- TaMn (Pm3̄m, #221): PBEsol+DMFT at 600 K with a fixed double counting magnetic ions' share of the states at the poorer edge of the gap by DMFT, taken as 0 if there is no gap or a wide band sets it 0.00 %, mean lasting moment of the Mn atoms by DMFT 0.06 μB
- (310) RuOs₂O₆ surface (Pnnm, #58): DFT-r2SCAN work function 5.28 eV
- BaMnSc2S5 (Cmcm): DFT-r2SCAN energy of formation -2.01 eV/atom
- LiCaFeN₂ (P3m1, #156): DFT-HSE06 calculated least direct gap 2.13 eV